Computed values

Calculations on RbNa3Pt2C4 (Pm) with r2SCAN+rVV10 yield a crystal density of 4.90 g/cc, an E_compound − E_competing phases of 77 meV atom⁻¹ and a cohesive energy per atom of 4.79 eV atom⁻¹. With r2SCAN+U+rVV10, we obtain for FeOCl (Pmmn, no. 59) a maximum local magnetic moment of 3.89 μ_B, a μ_0M_s of 0.00 T and an energy gain of the FM state over the most stable alternative spin configuration of -112 meV per magnetic atom. Calculations on yttrium indium selenide (YInSe2) (Amm2, no. 38) with HSEsol yield a mean atomic volume of 23.3 Å³ per atom. With PBE, we obtain for cubic Heusler Rh2CoSn a formation energy of -0.15 eV atom⁻¹. Calculations on calcium tungsten oxide (CaWO4) (I41/amd, no. 141) with HSE06 yield a formation energy of -2.63 eV atom⁻¹. When CaWO4 (I41/a) is measured, the formation enthalpy is -392.5 kcal/mol, or -2.837 eV/atom (298 K). With r2SCAN+U, we obtain for lithium iron oxide (Li2FeO3) (C2, no. 5) a mean atomic volume of 8.5 Å³ per atom. Calculations on HgIBr (Pmc21) with r2SCAN+rVV10 yield a total magnetic moment per atom of 0.00 Bohr magnetons per atom. With r2SCAN, we obtain for lanthanum iridium silicide (LaIr3Si2) (P6/mmm, no. 191) a crystal density of 12.72 g/cc, an E_compound − E_competing phases of 25 meV atom⁻¹, a cohesive energy per atom of 6.78 eV atom⁻¹ and a D(EF) of 0.31 per eV per atom. Calculations on Ne2MoS2 (P3m1, no. 156) with r2SCAN+rVV10 yield a mean atomic volume of 19.0 Å³ per atom. With r2SCAN, we obtain for Y2Rh3Ga (R-3m) a bulk modulus B0 of 141 GPa. With HSE06, we obtain for TiBr2F (P42/mmc, no. 131) a calculated energy band gap of 2.46 eV. With r2SCAN, we obtain for cesium titanium chloride (CsTiCl3) (Imm2, no. 44) a formation energy of -2.06 eV atom⁻¹. Measurements on CsTiCl3 (P63/mmc) find a formation enthalpy of -245.7 kcal/mol. With HSE06, we obtain for half-Heusler LiCaP a calculated min. direct gap of 2.92 eV. With r2SCAN+rVV10, we obtain for CuHgSbSe2S (Cmc21) a crystal density of 6.54 g/cc, an E_compound − E_competing phases of 98 meV atom⁻¹ and a cohesive energy per atom of 2.88 eV atom⁻¹. Calculations on SrSn3 intermetallic (Pm-3m, no. 221) with r2SCAN+rVV10 yield a total magnetic moment per atom of 0.00 Bohr magnetons per atom. With r2SCAN, we obtain for hexagonal MnPtGa a crystal density of 11.74 g/cc, an E_compound − E_competing phases of -40 meV atom⁻¹, a cohesive energy per atom of 4.57 eV atom⁻¹ and a D(EF) of 0.30 per eV per atom.